Calculated properties

crystal & space group & method & remark & result \\
\hline
Ge4SSe2Te & Pm & r2SCAN+rVV10+SOC & - & reciprocal of the direction-averaged inverse hole effective mass 1.038 m0 \\
Rb$_{3}$TaSe$_{2}$Po$_{2}$ & Fmm2 & DFT (r2SCAN) & - & reciprocal of the direction-averaged inverse hole effective mass 0.859 m0 \\
CaPdSeO6 & P312 & DFT (PBEsol) & doubtful & reciprocal of the direction-averaged inverse hole effective mass 5.418 m0 \\
Cs2MgZnAg2S4 & C222 & r2SCAN-L & doubtful & reciprocal of the direction-averaged inverse hole effective mass 0.815 m0 \\
Bi$_{3}$Sb$_{3}$Se$_{4}$S$_{2}$Te$_{3}$ & P1 & DFT (r2SCAN) & - & reciprocal of the direction-averaged inverse hole effective mass 0.862 m0 \\
ordered Ba$_{0.75}$Sr$_{0.25}$O & Cmmm & DFT (PBEsol) & - & reciprocal of the direction-averaged inverse hole effective mass 0.927 m0; VRH shear modulus G 41.24 GPa; Hill-averaged Young's modulus 105.7 GPa; Hill-averaged Poisson ratio 0.282; polycrystalline longitudinal sound velocity 4.781 km/s; isotropic aggregate V$_{S}$ 2.636 km/s \\
ScAsO$_{3}$ & R3m & DFT (r2SCAN) & - & reciprocal of the direction-averaged inverse hole effective mass 1.858 m0 \\
InSiS$_{3}$ & P$\bar{3}$1m & HLE17 & - & reciprocal of the direction-averaged inverse hole effective mass 2.645 m0 \\
Cu3AgSb4S8 & Pm & DFT (r2SCAN) & - & reciprocal of the direction-averaged inverse hole effective mass 1.724 m0; energy relative to the composition-weighted average of CuSbS$_{2}$ and AgSbS$_{2}$ in their Pnma forms 4.032 meV/atom \\
Mg$_{4}$Mo$_{3}$WN$_{8}$ & Imm2 & DFT (r2SCAN) & - & reciprocal of the direction-averaged inverse hole effective mass 0.410 m0; energy relative to the composition-weighted average of MgMoN$_{2}$ and MgWN$_{2}$ in their P63/mmc forms -1.772 meV/atom \\
ilmenite-type CuVO$_{3}$ & R$\bar{3}$ & DFT (PBEsol) & doubtful & reciprocal of the direction-averaged inverse hole effective mass 2.373 m0 \\
Ca$_{2}$PbI$_{6}$ & P$\bar{3}$1m & r2SCAN+D3(BJ) & - & reciprocal of the direction-averaged inverse hole effective mass 1.498 m0 \\
ordered BaSe$_{0.25}$Te$_{0.75}$ & Cmmm & DFT-LDA & - & reciprocal of the direction-averaged inverse hole effective mass 0.431 m0 \\
Cd$_{2}$Zn$_{6}$Se$_{5}$STe$_{2}$ & Cm & DFT (PBEsol) & - & reciprocal of the direction-averaged inverse hole effective mass 0.203 m0; energy relative to the composition-weighted average of CdZn$_{3}$Se$_{3}$Te and CdZn$_{3}$S$_{3}$Te in their Imm2 forms 1.442 meV/atom \\
Ba$_{2}$HfZrSn$_{4}$O$_{14}$ & C2 & SG4 & - & reciprocal of the direction-averaged inverse hole effective mass 2.476 m0; energy relative to the composition-weighted average of BaZrSn$_{2}$O$_{7}$ and BaHfSn$_{2}$O$_{7}$ in their C2 forms 0.114 meV/atom \\
CsLuTe2 & P63/mmc & MS1 & - & reciprocal of the direction-averaged inverse hole effective mass 0.413 m0 \\